First-principles data

a-In–Ga–Zn–O with cation ratio In:Ga:Zn = 1:1:2, O atom (neighbours Zn at 1.90 Å (which has 4 O), Zn at 1.94 Å (4 O), Zn at 2.06 Å (4 O), In at 2.28 Å (4 O); 3.19 Å from the defect) at an O vacancy with one H 4.7 Å away (charge 0; as H on metal; the missing O was bonded to 1 In and 2 Zn; the metals nearest to the vacant site are In at 1.6 Å, Zn at 2.2 Å, Zn at 2.4 Å, Zn at 3.1 Å and Ga at 3.4 Å) by HSE06 on r2SCAN geometries (remark: not checked against measurements; a learned potential made the glass; it may ionize in a larger cell; this form is never the stable one in HSE06) -> ¹⁷O Fermi contact term -65.0 MHz, ¹⁷O hyperfine tensor eigenvalue closest to zero -48.7 MHz, principal ¹⁷O hyperfine coupling constant of intermediate magnitude -48.9 MHz, largest-magnitude principal value of the ¹⁷O hyperfine tensor -97.3 MHz